Simulation summary

α-cristobalite SiO₂(101) surface with 4.9 single silanol groups/nm², reaction B-O-H* + Ti(OMe)4 → B-O-Ti(OMe)3* + MeOH (next cycle's ligand exchange; following O-H* + BCl3 → O-BCl2* + HCl and then O-BCl2* + H2O → O-BCl(OH)* + HCl and then O-BCl(OH)* + H2O → O-B(OH)2* + HCl; the grafted B is bonded to one O of the surface), 1.63 nm² cell by r2SCAN+rVV10 => newly formed Ti–O bond distance in the final state 1.83 Å